Calculated properties

Ti3Zn in Pm-3m, #221 by PBEsol → bulk modulus K 120 GPa
PdPtZn2 in P4/mmm by LDA (remark: doubtful: it includes the strain energy of another functional's geometry) → formation energy from the elements -0.51 eV/atom
Cr3RuAs4 in P2/m by PBE → near-Fermi-level density of states (DOS, window half-width ≈ 0.2 eV) 0.522 states/eV per atom, spin polarization near the Fermi level 41.54 %, largest atomic spin magnetic moment 3.149 Bohr magnetons
IrCo2 in P-3m1, #164 by RPBE (remark: not the ground state) → net magnetization 1.14 μB per atom